Computed values

Crystal	Space group	Case	Theory	Remark	Result
ZnInGaO4	R3m	Hf on Ga's site, ordered model, charge +1	HSE06 (partly with r²SCAN force constants) + T-matrix	not checked against measurements; the defect's scattering is probably a little low; a charged defect's resonance can depend on the cell's size; the real, disordered material conducts heat much less well	lowest resonant phonon-scattering frequency (sharp or broad, from the scattering phase shifts) 3.1 THz
non-crystalline Ta2O5 carrying 4.7 OH per nm² of surface	-	N atom (in C12H29N3Ta; bonded to C and Ta) of the adsorbed product of the step O-H* + Ta(NtBu)(NEt2)3 → O-Ta(NtBu)(NEt2)2* + HNEt2, at a coverage of 0.79/nm²	r²SCAN ΔSCF on r²SCAN+rVV10 geometries	not checked against measurements; one small patch, and a learned potential made the glass; the surface is metastable, as it has a lower form; the product may have lower forms	core-level N 1s binding-energy shift (relative to N bonded to C and Ta in gaseous Ta(NtBu)(NEt2)3) -1.13 eV; initial-state part of the N 1s shift (relative to N bonded to C and Ta in gaseous Ta(NtBu)(NEt2)3) -0.29 eV; final-state (screening) part of the N 1s shift (relative to N bonded to C and Ta in gaseous Ta(NtBu)(NEt2)3) -0.84 eV
isolated slab with 2 metal-atom layers built from bulk P42/nmc ZrO2 in the (001) orientation	-	reference cell for hkl: 3.6 × 3.6 × 5.2 Å, adsorbate loading per face: 2 H2O per 26 Å²	r²SCAN+rVV10	not checked against measurements; it may have no barrier to the lower form; sensitive to the arrangement of H; only metastable	mean bond length in cation layer 1 (counted from the face with the higher vacuum level) 2.185 Å; mean bond length in cation layer 2 (counted from the face with the higher vacuum level) 2.170 Å
reaction SiCl4* → SiCl3* + Cl* on Si-terminated ZrSi2(021) (axes c < a < b)	-	-	RPBE//rev-vdW-DF2	DFT didn't follow the whole path; the reactant is unbound in this method, so this means little	activation barrier from the adsorbed reactant 0.73 eV
dissociation of adsorbed N2H4 into 2 adsorbed NH2 on Ir(111) at a Cp precoverage of 1.9 nm⁻²	-	1.61 nm² of surface per periodic cell	r²SCAN+rVV10//rev-vdW-DF2	the same calculation in rev-vdW-DF2 missed its lab check on clean surfaces' barriers; the layer has a lower arrangement that the search missed	activation barrier from the adsorbed reactant 0.42 eV
the gas-phase oxidative addition MoBr4 + CH3CH2I → Mo(C2H5)Br4I	-	-	ωB97X-D3(BJ)	-	Hirshfeld charge on the Mo in the first reactant 0.49 e; C-I distance (reacting bond in the second reactant) 2.13 Å; C-I Mayer bond order (reacting bond in the second reactant) 1.03; Hirshfeld charge on the C at the reaction site in the second reactant -0.08 e
hafnium zirconate (HfZrO4)	Pc	pair made of yttrium incorporated on the zirconium sublattice and fluorine incorporated on the oxygen sublattice, polar orthorhombic phase, Hf and Zr in alternate (001) planes, charge -1, spin 1/2, on the O site with 1 Hf and 2 Zr at a mean 2.11 Å, about C1 symmetry, nucleus: Hf with 7 O at 2.05 to 2.25 Å, 3.24 Å from the atom with the most spin	DD-PBE0 on HSE06 geometries	this charge is never the stable one	net spin on the atom (in its Voronoi cell) 0.069 electrons
gaseous RhCp(CO)(N2)	-	name: carbonyl(cyclopentadienyl)(dinitrogen)rhodium	binary-encounter-Bethe (BEB) theory on G0W0 levels//ωB97X-D3(BJ)	not checked against measurements	total electron-impact ionization cross section at 8 eV 0.196 Å²; total electron-impact ionization cross section at 10 eV 1.06 Å²; total electron-impact ionization cross section at 12 eV 2.48 Å²; total electron-impact ionization cross section at 15 eV 4.79 Å²; total electron-impact ionization cross section at 20 eV 9.60 Å²; total electron-impact ionization cross section at 30 eV 17.0 Å²